PBEsol gives Mg3CdO4 (Pmm2) an E_f of -2.23 eV per atom.